DFT results

Task: estimate the DFT (r2SCAN) result for Li2 S4 Si1 Zn1 [I-42m, no. 121] (remark: without LO-TO splitting).
Answer: highest-frequency Γ mode without LO–TO splitting 532 1/cm

Q: What does Stillinger-Weber (force field) give for Cd1 S3 Te1 Zn3 [P3m1, no. 156] (ε_[1-100] = +1.5%, uniaxial)?
A: The frequency of the lowest Γ-point optical mode (negative values denote imaginary frequencies) is 57.10 1/cm.

Q: What does DFT (PBEsol) give for Ba1 Rb1 Sb1 [F-43m, no. 216]?
A: The calculated energy band gap is 1.00 eV.

Task: estimate the hybrid DFT (HSE06) result for H6 Rb2 Sn1 [Fm-3m, no. 225] (remark: doubtful: it includes the strain energy of another functional's geometry).
Answer: E_f -0.01 eV per atom

Task: estimate the DFT (PBEsol) result for N1 Ti4 [Cmmm, no. 65] (remark: without LO-TO splitting).
Answer: highest-frequency Γ mode without LO–TO splitting 612 1/cm

Q: What does hybrid DFT (HSE06) give for FeGeN2 [P63/mmc]?
A: The DOS within ~0.2 eV of EF is 0.174 states/eV per atom, the spin polarization P close to the Fermi level is -6.45 % and the maximum atom-resolved spin moment is 2.032 Bohr magnetons.

Q: What does DFT (r2SCAN) give for Ag1 Bi1 S1 Te1 [R3m, no. 160]?
A: The cell volume per atom is 25.8 A^3/atom.

Q: What does r2SCAN+SOC give for VAl2W3 [P4/mmm]?
A: The cell volume per atom is 14.9 A^3/atom.